Calculations on In2Ga2AsP3 (Pm) with DFT-PBE yield a density of 4.599 g/cc, an average nearest-neighbor distance ⟨dNN⟩ of 2.447 Å, an a-axis length of 6.707 Å, a b lattice parameter of 4.080 Å, a cell length c of 7.086 Å and a β (conventional cell) of 90.09 deg.

With DFT-PBEsol, we obtain for xenotime yttrium(III) phosphate (I4_1/amd) a density of 4.292 g/cc, an average nearest-neighbor distance ⟨dNN⟩ of 1.673 Å, an a-axis length of 6.883 Å, a cell length c of 6.006 Å and a mean separation ⟨d⟩ between yttrium and its 8 closest neighbors of 2.332 Å. Measurements on it find a density of 4.307 g/cm³ (xenotime, 298 K) and a = 6.88, c = 5.98 Å (xenotime, zircon type).

With DFT-PBE, we obtain for Al3AsP2O12 (C2) a density of 2.692 g/cc, an average nearest-neighbor distance ⟨dNN⟩ of 1.620 Å, an a-axis length of 8.871 Å, a b lattice parameter of 5.061 Å, a cell length c of 11.26 Å and a β (conventional cell) of 90.18 deg.

With DFT-PBE, we obtain for Mg2ZnCd3O6 (Cm) a density of 5.232 g/cc, an average nearest-neighbor distance ⟨dNN⟩ of 2.050 Å, an a-axis length of 12.79 Å, a b lattice parameter of 3.443 Å, a cell length c of 8.136 Å and a β (conventional cell) of 104.2 deg.

Calculations on YLuSi2O7 (C2) with DFT-PBE yield a density of 4.969 g/cc, an average nearest-neighbor distance ⟨dNN⟩ of 1.752 Å, an a-axis length of 6.867 Å, a b lattice parameter of 8.997 Å, a cell length c of 4.779 Å and a β (conventional cell) of 102.0 deg.

With DFT-PBE, we obtain for MgZnO2 (Cm) a density of 4.115 g/cc, an average nearest-neighbor distance ⟨dNN⟩ of 1.989 Å, an a-axis length of 5.699 Å, a b lattice parameter of 9.870 Å, a cell length c of 5.238 Å and a β (conventional cell) of 90.00 deg.

Calculations on Al4As3P (P-43m) with DFT-PBEsol yield a density of 3.398 g/cc, an average nearest-neighbor distance ⟨dNN⟩ of 2.414 Å, an a-axis length of 5.622 Å, a mean separation ⟨d⟩ between phosphorus and its 4 closest neighbors of 2.392 Å and a mean separation ⟨d⟩ between arsenic and its 4 closest neighbors of 2.449 Å.

With DFT-PBE, we obtain for Si2GeP4 (P2_1/m) a density of 2.644 g/cc, an average nearest-neighbor distance ⟨dNN⟩ of 2.278 Å, an a-axis length of 9.791 Å, a b lattice parameter of 3.743 Å, a cell length c of 9.948 Å and a β (conventional cell) of 119.5 deg.

With DFT-PBEsol, we obtain for MgCd3O4 (Amm2) a density of 5.847 g/cc, an average nearest-neighbor distance ⟨dNN⟩ of 2.084 Å, an a-axis length of 3.471 Å, a b lattice parameter of 7.017 Å, a cell length c of 9.924 Å and a mean separation ⟨d⟩ between cadmium and its 4 closest neighbors of 2.190 Å.

Calculations on ThFePb (P-62m) with DFT (r2SCAN) yield a density of 11.71 g/cc, an average nearest-neighbor distance ⟨dNN⟩ of 2.950 Å, an a-axis length of 7.690 Å, a cell length c of 4.111 Å and a mean separation ⟨d⟩ between iron and its 9 closest neighbors of 3.008 Å.

Calculations on Co4CuSi7 (P-43m) with DFT-PBE yield a density of 5.292 g/cc, an average nearest-neighbor distance ⟨dNN⟩ of 2.311 Å, an a-axis length of 5.379 Å, a mean separation ⟨d⟩ between silicon and its 4 closest neighbors of 2.322 Å and a mean separation ⟨d⟩ between copper and its 4 closest neighbors of 2.385 Å.

With DFT-PBEsol, we obtain for Li4Br3Cl (Pm-3m) a density of 3.315 g/cc, an average nearest-neighbor distance ⟨dNN⟩ of 2.667 Å, an a-axis length of 5.334 Å, a mean separation ⟨d⟩ between chlorine and its 6 closest neighbors of 2.667 Å and a mean separation ⟨d⟩ between bromine and its 6 closest neighbors of 2.667 Å.

With DFT-PBE, we obtain for In2GaAlSb3As (Cm) a density of 5.050 g/cc, an average nearest-neighbor distance ⟨dNN⟩ of 2.675 Å, an a-axis length of 29.37 Å, a b lattice parameter of 4.463 Å, a cell length c of 7.721 Å and a β (conventional cell) of 94.98 deg.

With rVV10, we obtain for Al3BN4 (P-6m2) a density of 2.456 g/cc, an average nearest-neighbor distance ⟨dNN⟩ of 1.746 Å, an a-axis length of 3.024 Å, a cell length c of 12.62 Å, a mean separation ⟨d⟩ between boron and its 3 closest neighbors of 1.746 Å and a mean separation ⟨d⟩ between aluminum and its 3 closest neighbors of 1.746 Å.

With DFT-PBEsol, we obtain for RuPd (P4/mmm) a density of 12.37 g/cc, an average nearest-neighbor distance ⟨dNN⟩ of 2.677 Å, a mean separation ⟨d⟩ between palladium and its 12 closest neighbors of 2.701 Å and a mean separation ⟨d⟩ between ruthenium and its 12 closest neighbors of 2.701 Å.

With DFT-PBEsol, we obtain for hafnium titanate (I4_1md) a density of 7.082 g/cc, an average nearest-neighbor distance ⟨dNN⟩ of 1.965 Å, an a-axis length of 6.658 Å, a cell length c of 6.144 Å, a mean separation ⟨d⟩ between titanium and its 6 closest neighbors of 1.974 Å and a mean separation ⟨d⟩ between hafnium and its 6 closest neighbors of 2.063 Å. Measurements on HfTiO4 (Pbcn) find a density of 7.21 g/cm³.

With DFT-PBEsol, we obtain for barium trisulfide (P-42_1m) a density of 4.104 g/cc, an average nearest-neighbor distance ⟨dNN⟩ of 2.352 Å, an a-axis length of 6.790 Å, a cell length c of 4.099 Å and a mean separation ⟨d⟩ between sulfur and its 2 closest neighbors of 2.444 Å. Experimentally, it has a density of 3.94 g/cm³ (single crystal, X-ray density, X-ray diffraction) and a = 6.871, c = 4.168 Å (single crystal, X-ray diffraction).

With DFT-PBE, we obtain for TlTiAsSe5 (P-1) a density of 4.850 g/cc, an average nearest-neighbor distance ⟨dNN⟩ of 2.491 Å, an a-axis length of 7.017 Å, a b lattice parameter of 7.431 Å, a cell length c of 10.32 Å and a mean separation ⟨d⟩ between arsenic and its 4 closest neighbors of 2.361 Å.

With DFT-PBE, we obtain for Cd3HgSe3S (Pm) a density of 5.792 g/cc, an average nearest-neighbor distance ⟨dNN⟩ of 2.627 Å, an a-axis length of 7.088 Å, a b lattice parameter of 4.341 Å, a cell length c of 7.517 Å and a β (conventional cell) of 90.03 deg.

Calculations on HfTiGeSiO8 (Pm) with DFT-PBEsol yield a density of 6.302 g/cc, an average nearest-neighbor distance ⟨dNN⟩ of 1.881 Å, an a-axis length of 4.489 Å, a b lattice parameter of 2.942 Å, a cell length c of 9.080 Å and a β (conventional cell) of 90.42 deg.

With DFT-PBE, we obtain for AlIn3N4 (Pm-3m) a density of 7.343 g/cc, an average nearest-neighbor distance ⟨dNN⟩ of 2.295 Å, an a-axis length of 4.589 Å, a mean separation ⟨d⟩ between aluminum and its 6 closest neighbors of 2.295 Å and a mean separation ⟨d⟩ between indium and its 6 closest neighbors of 2.295 Å.

With DFT-PBEsol, we obtain for MnCoFe4O8 (F-43m) a density of 5.863 g/cc, an average nearest-neighbor distance ⟨dNN⟩ of 1.918 Å, an a-axis length of 8.078 Å, a mean separation ⟨d⟩ between cobalt and its 4 closest neighbors of 1.901 Å and a mean separation ⟨d⟩ between manganese and its 4 closest neighbors of 1.931 Å. In the lab, Mn0.5Co0.5Fe2O4 (alloy, spinel, Fd-3m) shows a density of 5.18 g/cm³ (powder, X-ray density, ball milled from metal oxides, minor impurity phase, X-ray diffraction).

Calculations on HfZrN2S (Cm) with DFT (r2SCAN) yield a density of 7.749 g/cc, an average nearest-neighbor distance ⟨dNN⟩ of 2.217 Å, an a-axis length of 14.23 Å, a b lattice parameter of 3.444 Å, a cell length c of 8.726 Å and a β (conventional cell) of 97.60 deg.

Calculations on SrTiTe3 (P63/mmc) with DFT-PBE yield a density of 5.526 g/cc, an average nearest-neighbor distance ⟨dNN⟩ of 2.975 Å, an a-axis length of 7.595 Å, a cell length c of 6.235 Å and a mean separation ⟨d⟩ between strontium and its 12 closest neighbors of 3.774 Å.

With rVV10, we obtain for ScSnGeSbSe3S2 (P3m1) a density of 4.851 g/cc, an average nearest-neighbor distance ⟨dNN⟩ of 2.774 Å, an a-axis length of 4.015 Å, a cell length c of 16.16 Å, a mean separation ⟨d⟩ between selenium and its 3 closest neighbors of 2.833 Å and a mean separation ⟨d⟩ between sulfur and its 3 closest neighbors of 2.714 Å.

Calculations on In2AlP2As (Cm) with DFT-PBE yield a density of 4.294 g/cc, an average nearest-neighbor distance ⟨dNN⟩ of 2.480 Å, an a-axis length of 18.11 Å, a b lattice parameter of 4.152 Å, a cell length c of 8.314 Å and a β (conventional cell) of 103.3 deg.

With DFT-PBE, we obtain for Sr2ZrTiO6 (Fm-3m) a density of 5.108 g/cc, an average nearest-neighbor distance ⟨dNN⟩ of 2.161 Å, an a-axis length of 8.111 Å and a mean separation ⟨d⟩ between strontium and its 12 closest neighbors of 2.868 Å.

Calculations on In8AlGa3P12 (P1) with DFT-PBEsol yield a density of 4.486 g/cc, an average nearest-neighbor distance ⟨dNN⟩ of 2.436 Å, an a-axis length of 8.096 Å, a b lattice parameter of 8.113 Å, a cell length c of 10.71 Å and a mean separation ⟨d⟩ between gallium and its 4 closest neighbors of 2.389 Å.

Calculations on CuAu-ordered AlGaN2 with DFT-PBEsol yield a density of 4.741 g/cc, an average nearest-neighbor distance ⟨dNN⟩ of 1.909 Å, a mean separation ⟨d⟩ between gallium and its 4 closest neighbors of 1.948 Å and a mean separation ⟨d⟩ between aluminum and its 4 closest neighbors of 1.895 Å.

With DFT-PBE, we obtain for Ge2SnN4 (I-42d) a density of 5.923 g/cc, an average nearest-neighbor distance ⟨dNN⟩ of 1.904 Å, an a-axis length of 7.091 Å, a cell length c of 7.136 Å and a mean separation ⟨d⟩ between tin and its 4 closest neighbors of 2.053 Å.

With DFT-PBE, we obtain for ZrTi3S8 (Cmmm) a density of 3.283 g/cc, an average nearest-neighbor distance ⟨dNN⟩ of 2.391 Å, an a-axis length of 8.432 Å, a b lattice parameter of 8.433 Å, a cell length c of 6.990 Å and a mean separation ⟨d⟩ between sulfur and its 3 closest neighbors of 2.460 Å.

With DFT-PBE, we obtain for Ba2Sr2MoRuO8 (Amm2) a density of 6.186 g/cc, an average nearest-neighbor distance ⟨dNN⟩ of 2.175 Å, an a-axis length of 5.594 Å, a b lattice parameter of 5.598 Å, a cell length c of 13.28 Å and a mean separation ⟨d⟩ between ruthenium and its 6 closest neighbors of 2.072 Å.